Computed values

Q: What does r²SCAN give for InIrSe3 (C2/m)?
A: The RMS atomic displacement (Se, a axis, 298 K) is 0.084 angstrom, the rms displacement of Se along the b axis at 298 K is 0.087 angstrom and the rms displacement of Se along c at 298 K is 0.091 angstrom.

Q: What does r2SCAN+rVV10 give for Tl2SiSe3 (P-1, no. 2)?
A: The RMS atomic displacement (Se, a axis, 298 K) is 0.173 angstrom, the rms displacement of Se along the b axis at 298 K is 0.169 angstrom and the rms displacement of Se along c at 298 K is 0.150 angstrom.

Q: What does r²SCAN give for SrZn2Ti2O7 (Imm2)?
A: The RMS atomic displacement (Ti, a axis, 298 K) is 0.068 angstrom, the rms displacement of Ti along the b axis at 298 K is 0.069 angstrom, the rms displacement of Ti along c at 298 K is 0.081 angstrom, the RMS atomic displacement (O, a axis, 298 K) is 0.088 angstrom, the rms displacement of O along the b axis at 298 K is 0.090 angstrom and the rms displacement of O along c at 298 K is 0.102 angstrom.

Q: What does r²SCAN give for orthorhombic calcium silicon nitride?
A: The RMS atomic displacement (N, a axis, 298 K) is 0.087 angstrom, the rms displacement of N along the b axis at 298 K is 0.086 angstrom and the rms displacement of N along c at 298 K is 0.071 angstrom.